First-principles data

With DFT (PBEsol), we obtain for rhombohedral Zr₃HfN₄ (R-3m, rhombohedral) an a-axis length of 3.205 angstrom and a unit cell dimension c of 31.51 angstrom. With PET-OMat-S (machine-learned potential), we obtain for cubic Si₅C₃ (P-43m, cubic) a VRH shear modulus G of 123.0 GPa, an isotropic Young's modulus in the Voigt–Reuss–Hill (VRH) scheme of 293.0 GPa, a mixing energy relative to Si and C in the Fd-3m structure of 136.5 meV/atom, a Hill-averaged Poisson ratio of 0.191, a calculated Vickers hardness (empirical relation) of 18.57 GPa and a polycrystalline longitudinal sound velocity of 10.57 km s⁻¹. With DFT (PBE), we obtain for the (110) surface of orthorhombic CuAl₂ (Immm, orthorhombic) (4.5-Å-thick slab) a ⟨d_NN⟩ of 2.694 angstrom, a film thickness measured between the outermost atomic centers of 2.430 angstrom and a minimum distance between any two atoms of 2.694 angstrom. With DFT (r2SCAN), we obtain for the (111) surface of γ′-AlNi₃ (8.1-Å-thick slab) a magnetic moment of 0.29 μ_B/atom. With PET-OMat-S (machine-learned potential), we obtain for Se_P in monoclinic TiCs₂PS (P2/m, monoclinic) (1 of 5 replaced) an energy of substitution of -0.82 eV. With DFT (PBEsol), we obtain for MgCdZn2O4 (R3m) an a-axis length of 3.291 angstrom and a unit cell dimension c of 32.85 angstrom. With PBEsol+D3, we obtain for monoclinic InBiSe₃ (P2₁/m, monoclinic) a harmonic mean of the directional hole effective masses of 0.322 mₑ. Calculations on the (001) surface of α-Sn (Fd-3m, cubic) (8.2 Å slab, dangling bonds saturated with H) with DFT (PBEsol) yield a distance between the slab's top and bottom atomic planes, not counting H of 6.415 angstrom and a smallest separation between two non-hydrogen atoms of 2.806 angstrom. Calculations on triclinic AlSc₃Ga₄O₁₂ (P1, triclinic) with DFT (PBEsol) yield an average distance between Sc and its 4 nearest neighbours of 2.028 angstrom. Calculations on Ag_Mg (4-fold site) in orthorhombic PtMg₂O₄ (Imma, orthorhombic) (1 of 8 replaced) with DFT (LDA) yield an energy of substitution of 6.07 eV. Calculations on the (100) surface of orthorhombic Al₃Ni₂Pt (Cmmm, orthorhombic) (8.3-Å-thick slab) with rev-vdW-DF2 yield a density of states N(E) averaged over approximately E_F ± 0.2 eV of 0.441 states/eV per atom. With DFT (PBE), we obtain for Cd_Fe in alpha-FeBiO₃ (1 of 6 replaced) a total spin moment m_s of the cell of 4 Bohr magnetons and a max. atomic spin moment m_s of 3.768 Bohr magnetons. With DFT (PBE), we obtain for a (10-10) film of BP (about 8 Å thick, with Al for the outermost B) a density of states N(E) averaged over approximately E_F ± 0.2 eV of 0.275 states/eV per atom. Calculations on C_Ge in orthorhombic Si₃Ge (Imm2, orthorhombic) (1 of 8 replaced) with rSCAN (remark: doubtful: it includes the strain energy of another functional's geometry) yield an energy of substitution of 1.84 eV. Calculations on the (110) surface of c-Si (3.9 Å slab, dangling bonds saturated with H) with HSE06@PBE yield an electron affinity (EA) of 2.67 eV. With hybrid DFT (HSE06), we obtain for C (C2/m) a calculated ε(lowest unoccupied) − ε(highest occupied) of 0.052 eV. Calculations on the (10-10) surface of wurtzite AlP (P6₃mc, hexagonal) (6.7-Å-thick slab) with HSE06@PBE yield an ionisation energy of 6.24 eV. With PW91, we obtain for the (010) surface of TiTaSi4 (Amm2) (7.1 Å film) a density of states N(E) averaged over approximately E_F ± 0.2 eV of 0.456 states/eV per atom. With DFT (PBE), we obtain for the (110) surface of cubic CdO (F-43m, cubic) (10.6-Å-thick slab) (remark: doubtful: it includes the strain energy of another functional's geometry) a surface formation energy of 0.75 J/m2. Experiment gives CdO (Fm-3m) a mean surface energy of 0.5 J/m² (rough surface enthalpy from heat of dissolution of powder, heat of solution calorimetry). Calculations on the (110) surface of Ge-IV (4.9 Å slab, dangling bonds saturated with H) with DFT (PBE) (remark: doubtful: it includes the strain energy of another functional's geometry) yield a surface formation energy with respect to the bulk and H₂ molecules of 0.383 J/m2. Calculations on the (11-20) surface of trigonal ZnCdO₂ (P3m1, trigonal) (6.8-Å-thick slab) with DFT (PBEsol) yield a calculated electronic band gap of 0.91 eV. With optB88-vdW, we obtain for a neutral S vacancy in NbS2 (P63/mmc) (24-atom cell) (remark: doubtful) a density of states N(E) averaged over approximately E_F ± 0.4 eV of 0.560 states/eV per atom. Calculations on the (11-20) surface of AlBAsSb (R3m) (7.8 Å film) with DFT (PBE) yield an electron affinity (EA) of 4.33 eV. With HSEsol, we obtain for a two-dimensional (2D) nanosheet of orthorhombic Sn₃PbO₄ (Amm2, orthorhombic) (2-layer) (remark: doubtful) an electron affinity (EA) of 3.88 eV.